r2SCAN with the gap of HSE06, with independent particles predicts that NaNiVO4 [R-3] has a thin-film extinction coefficient (k) at λ = 193 nm of 0.81 and a n_film(193 nm) of 2.32.
r2SCAN with the gap of HSE06, with independent particles predicts that Tl2SnI6 [Fm-3m] has a thin-film extinction coefficient (k) at λ = 193 nm of 1.77 and a n_film(193 nm) of 1.29.
r2SCAN with the gap of HSE06, with independent particles predicts that ordered In0.8Ga0.2N [P2_1] has a thin-film extinction coefficient (k) at λ = 193 nm of 1.25 and a n_film(193 nm) of 2.25.
r2SCAN, with independent particles gives PaAu2Sn [I4/mmm] a thin-film extinction coefficient (k) at λ = 193 nm of 2.05, a n_film(193 nm) of 1.62 and a layer thickness d (OD = 3, λ = 193 nm) of 53 nm.
r2SCAN with the gap of HSE06, with independent particles gives silver tantalate (AgTaO3) [R-3c] a thin-film extinction coefficient (k) at λ = 193 nm of 1.21 and a n_film(193 nm) of 2.41.
r2SCAN+rVV10 with the gap of HSE06, with independent particles gives As2O2S [P21/c] a thin-film extinction coefficient (k) at λ = 193 nm of 1.46 and a n_film(193 nm) of 2.45.
r2SCAN with the gap of HSE06, with independent particles gives SiPCl [P3m1] a thin-film extinction coefficient (k) at λ = 193 nm of 1.71 and a n_film(193 nm) of 2.24.
r2SCAN, with independent particles predicts that Mn3Ni5 [Cmmm] has a thin-film extinction coefficient (k) at λ = 193 nm of 1.88 and a n_film(193 nm) of 0.98.
r2SCAN+rVV10 with the gap of HSE06, with independent particles gives Ba3O2Te [Pmmn] a thin-film extinction coefficient (k) at λ = 193 nm of 1.36 and a n_film(193 nm) of 2.22.
r2SCAN with the gap of HSE06, with independent particles predicts that YAlSe2Cl2 [P2/c] has a thin-film extinction coefficient (k) at λ = 193 nm of 1.07 and a n_film(193 nm) of 2.56.
r2SCAN, with independent particles predicts that La9BiP6S2 [P-3m1] has a thin-film extinction coefficient (k) at λ = 193 nm of 1.98, a n_film(193 nm) of 1.98 and a layer thickness d (OD = 3, λ = 193 nm) of 53 nm.
r2SCAN, with independent particles predicts that SrThOs4B4 [F222] has a thin-film extinction coefficient (k) at λ = 193 nm of 1.91, a n_film(193 nm) of 2.04 and a layer thickness d (OD = 3, λ = 193 nm) of 55 nm.
r2SCAN+rVV10 with the gap of HSE06, with independent particles gives PbGeO3 [R-3] a thin-film extinction coefficient (k) at λ = 193 nm of 1.36 and a n_film(193 nm) of 1.99.
r2SCAN, with independent particles predicts that Sr2NiIr2 [Immm] has a thin-film extinction coefficient (k) at λ = 193 nm of 1.58 and a n_film(193 nm) of 1.18.
r2SCAN, with independent particles gives Pd3AuO4 [Cmmm] a thin-film extinction coefficient (k) at λ = 193 nm of 1.62 and a n_film(193 nm) of 2.00.
r2SCAN with the gap of HSE06, with independent particles gives Nd4Cd15S21 [P31m] a thin-film extinction coefficient (k) at λ = 193 nm of 1.27 and a n_film(193 nm) of 2.34.